the reaction SiI3OH* → SiI3* + OH* on Si-terminated Mo5Si3(110); r2SCAN+rVV10//rev-vdW-DF2 (remark: the same calculation in rev-vdW-DF2 missed its lab check; the path may rise further; only an estimate, as no saddle converged); E_a,app (from the gas-phase reactant) -0.78 eV
hydroxylated anatase TiO2(001), with 4.7 terminal OH per nm², surface Ti atom (bonded to 5 O, and to F of the adsorbate; 1.6 Å below the adsorbate-free surface's top heavy atom) beside reacted HF (split into F (on Ti) and H (on O)), coverage 0.78 per nm²; HSE06 ΔSCF on r2SCAN+rVV10 geometries (remark: its lab check passed, but had no case like this; the real surface's full reconstruction is left out; other products may be lower; less sure for a transition metal in a compound); ΔBE(Ti 2p3/2) vs. the substrate peak 0.26 eV
polar orthorhombic (Pca21) ZrO2 with La on 9.38% of the cation sites and V on 9.38% of the cation sites, stress-free, one quasi-random Zr26La3V3O64 cell, uniform polarization reversal with oxygen crossing the cation planes, through Pbcm; DFT-LDA (remark: the same calculation in r2SCAN+rVV10 missed its lab check; the polar phase is strongly distorted; real films switch at far lower fields); intrinsic switching field from the maximum slope of the energy path, forward 18.3 MV/cm; backward-switching intrinsic E_c, from the steepest gradient of the energy–polarization path 12.6 MV/cm
bimolecular gas-phase exchange NiHCl + BH3 → NiH2 + BH2Cl; ωB97M-V//ωB97X-D3(BJ) (remark: not checked against measurements; a ground state's spin is unsure); ΔH of reaction at 298 K 48.4 kJ/mol; Gibbs free energy of reaction at 100 °C and 1 bar 47.7 kJ/mol; Gibbs free energy of reaction at 200 °C and 1 bar 47.6 kJ/mol; Gibbs free energy of reaction at 300 °C and 1 bar 47.5 kJ/mol; Gibbs free energy of reaction at 400 °C and 1 bar 47.4 kJ/mol
WC (P-6m2), interstitial F, most stable site, F next to 3 W and 6 C, F taken from F2 gas; r2SCAN+rVV10 on rescaled r2SCAN geometries (remark: not checked against measurements); solution energy without ZPE correction 2.21 eV; heat of solution with the ZPE correction calculated in r2SCAN 2.30 eV
orthorhombic Hf0.5Zr0.5O2 slab between the (111) surfaces of two TiN electrodes, Ti atom (bonded to 2 O at 1.97 to 2.21 Å, 3 N at 1.99 to 2.10 Å and 1 F at 2.22 Å; bonded to the added F; in the electrode's outer plane that the polarization points towards) at interstitial F (1.1 Å outside the electrode's outer plane that the polarization points towards) in a stack; r2SCAN ΔSCF (remark: atoms' shifts narrowly missed their lab check; one small model of the interface; the stack's own moments are left out); Ti 2p3/2 BE (vs. E_F, calibrated to one measured line) 454.88 eV; Ti 2p XPS peak shift on the binding-energy scale, measured from the mean position inside the defect-free electrode -0.23 eV
a-InGaZnO (In:Ga:Zn = 2:1:3), O atom (neighbours Zn at 1.94 Å (which has 5 O), Zn at 2.01 Å (4 O), In at 2.21 Å (6 O), In at 2.21 Å (5 O); 3.73 Å from the defect) at an O vacancy (charge 0; the missing O was bonded to 1 Ga and 3 Zn; nearest metals Ga at 1.6 Å, Zn at 1.7 Å, Zn at 1.9 Å, Zn at 2.4 Å and Zn at 3.4 Å); HSE06 on r2SCAN geometries (remark: such values missed their lab check; a learned potential made the glass; the sign means little, as η is near 1); ¹⁷O quadrupolar coupling constant C_Q 2.15 MHz; EFG asymmetry parameter η 0.87
pristine β-Si3N4(10-10), C atom (bonded to 2 H, C and Zn; C-C 1.52 Å, C-Zn 2.07 Å) of intact adsorbed ZnEt2, coverage 0.76 per nm²; r2SCAN+rVV10 (remark: at best metastable, as a reacted form is lower); minimum bond distance r_min(C–H) 1.10 angstrom; largest bond length d(C–H) 1.26 angstrom; vertical position with respect to the top non-H surface atom prior to adsorption 2.5 angstrom
bare Cu2O(111) surface, surface Cu atom (bonded to O, and to O of the adsorbate; 0.6 Å below the adsorbate-free surface's top heavy atom) beside reacted CF3COOH (split into C2F3O2 (on Cu) and H (on O)), coverage 0.81 per nm²; HSE06 ΔSCF on r2SCAN+rVV10 geometries (remark: its lab check passed, but had no case like this; another termination may be more stable; the surface is metastable, as it has a lower form; includes a rearrangement of the slab; other products may be lower; less sure for a transition metal in a compound); ΔBE(Cu 2p3/2) vs. the substrate peak 0.18 eV
bare monoclinic HfO2(001), surface Hf atom (bonded to 6 O; 0.9 Å below the adsorbate-free surface's top heavy atom) beside reacted Cl2 (split into Cl (on Hf) and Cl (on O)), coverage 0.95 per nm²; HSE06 ΔSCF on r2SCAN+rVV10 geometries (remark: its lab check passed, but had no case like this; the surface is metastable, as it has a lower form; its calibration, in a metal, may not carry over; other products may be lower; less sure for a transition metal in a compound); Hf 4f7/2 binding energy (referenced to the vacuum level of the adsorbate-free surface, calibrated to one measured line) 22.00 eV
tetragonal rutile SnO2, nearest-neighbor In_Sn–Sb_Sn pair, charge +1, spin 1/2, about Cs symmetry; DD-PBE0 on HSE06 geometries; total spin population on the In atoms 0.00 electrons; total spin population on the O atoms 1.02 electrons; total spin population on the Sb atoms 0.00 electrons; total spin population on the Sn atoms -0.01 electrons
the reaction CHCCHCHCC* + O* → CCCHCHCC* + OH* on Rh(100); harmonic transition-state theory on optB88-vdW//rev-vdW-DF2 (remark: the same calculation in rev-vdW-DF2 missed its lab check on barriers); 200 °C forward rate constant per site at unit coverages, log10(k/s⁻¹) -0.6; 300 °C forward rate constant per site at unit coverages, log10(k/s⁻¹) 1.7; 400 °C forward rate constant per site at unit coverages, log10(k/s⁻¹) 3.4; common logarithm of the rate constant of the back reaction in s⁻¹ per site, at 300 °C and unit coverages 2.8
amorphous Ga-Zn-O with Ga:Zn = 5:1, O atom (bonded to 2 Ga and 1 Zn; 3.92 Å from the defect) at an O vacancy (charge +2; the missing O was bonded to 3 Ga; nearest metals Ga at 2.2 Å, Ga at 2.5 Å, Ga at 2.6 Å, Ga at 3.1 Å and Zn at 3.1 Å); DFT (r2SCAN) (remark: such values missed their lab check; a learned potential made the glass; the sign means little, as η is near 1); ¹⁷O quadrupolar coupling constant C_Q 3.91 MHz; EFG asymmetry parameter η 0.91
clean Pd(111) surface, O atom (bonded to H and C, and to Pd of the surface) of intact adsorbed iPrOH, coverage 0.95 per nm²; PBEsol ΔSCF on r2SCAN+rVV10 geometries; O 1s binding energy (referenced to the Fermi level, calibrated to one measured line) 532.31 eV
Si(100)-(2×1):H with one H per dimer Si atom, recoil ejection of SiH from the surface, kick 50° from the outward normal at a random open azimuth to the group SiH as a whole, which has 3 Si-Si bonds to the surface and whose Si lies 1.39 Å below the highest atom, 1.18 nm² cell at 0 K; DFT (r2SCAN) (remark: Bader's method divides the host's own bonds unreliably); Bader charge on the kicked Si atom before the kick 0.60 e; avg. Bader charge (bonded Si neighbors, pre-kick) 0.22 e
amorphous MgSiO3 network, one Ne atom, at one cell's lowest site, centred 2.7 Å from the nearest atom of the undisturbed glass, closest contact Ne to O 2.83 Å, at rest; r2SCAN+rVV10 (remark: a learned potential made the glass; bonds of the glass change; counted from a lower form of the glass); Ne Bader charge -0.03 e; greatest distance moved by any atom of the glass 1.05 angstrom; E_strain (glass) 0.00 eV
Si dangling bond (backed by three O) with added NH2 near the interface of SiO2 on Si0.5Ge0.5(001) strained to Si, 3.2 Å into the amorphous SiO2 from interface 2; hybrid DFT (HSE06) (remark: one site in one model; its depth differs with its charge); total spin magnetization in charge state 0 0.00 μB
the reaction Cu(CH3N(CH2)CH2CH(CH3)O)(dmap)* → Cu(dmap)* + CH3N(CH2)CH2CH(CH3)O* on Al/Cu-terminated θ-CuAl2(101), dmap: 1-dimethylamino-2-propoxide; rev-vdW-DF2 (remark: this method missed its lab check; the surface itself rearranges; no saddle was found on the path; the top lies below the separated reactants or products); activation energy along the proposed path, from the adsorbed reactant -0.03 eV
loss of one H from AlH3(N(CH3)3)* to form AlH2(N(CH3)3)* and H* on mixed Al/Ru-terminated RuAl(110); rev-vdW-DF2 (remark: it probably has a faster way to split); length of the breaking Al-H bond in the transition state 2.48 angstrom; ν‡ (magnitude of the imaginary frequency, fixed slab) 420 cm-1; net Bader charge of the adsorbate at the transition state 0.61 e; ZPE correction to the forward barrier -0.05 eV
amorphous In-Ga oxide (In:Ga = 1:1), O atom (bonded to 3 Ga; 3.72 Å from the defect) at an O vacancy with one H 3.7 Å away (charge -1; as H on metal; the missing O was bonded to 1 In and 2 Ga; the metals nearest to the vacant site are In at 1.5 Å, In at 2.0 Å, In at 2.4 Å, In at 3.3 Å and Ga at 3.3 Å); HSE06 on r2SCAN geometries (remark: such values missed their lab check; a learned potential made the glass; it may ionize in a larger cell; metals trap two of the electrons, and in HSE06 such forms are almost never as stable as charge +1); ¹⁷O quadrupolar coupling constant C_Q 6.00 MHz
a-InGaZnO (In:Ga:Zn = 1:4:1), O atom (bonded to 1 In and 2 Ga; 3.62 Å from the defect) at interstitial H (charge -1; as H on metal; nearest metals Zn at 1.8 Å, In at 1.9 Å, Ga at 2.9 Å, Zn at 2.9 Å and In at 3.1 Å); HSE06 on r2SCAN geometries (remark: such values missed their lab check; a learned potential made the glass; usually not the lowest form at this charge); ¹⁷O quadrupolar coupling constant C_Q 4.82 MHz
WN (Pm-3m, #221), Mg impurity, rich limits set by the pure elements or spontaneous vacancies, ignoring other compounds; DFT (r2SCAN) (remark: not checked against measurements; this route is in doubt); equilibrium interstitial diffusion activation energy Q in the W-rich limit, measured from its lowest-energy site 7.66 eV; equilibrium interstitial diffusion activation energy Q in the N-rich limit, measured from its lowest-energy site 7.66 eV
P transport along the (11-21)/[1-100] symmetric tilt grain boundary in hexagonal close-packed Ru; DFT (PBEsol) (remark: the same calculation in r2SCAN missed its lab check); relative energy of substitutional P, referenced to the most stable P state there 0.00 eV; energy difference between the substitutional P–vacancy pair on Ru sites and the most stable state of P there 1.69 eV; energy difference between the P interstitial or interstitialcy and the most stable state of P there 2.96 eV
MoSi2 (I4/mmm, #139), Cr_i; optB86b-vdW on r2SCAN geometries (remark: not checked against measurements; may not be converged with the cell's size); dissolution energy of Cr, referenced to bulk Cr 5.46 eV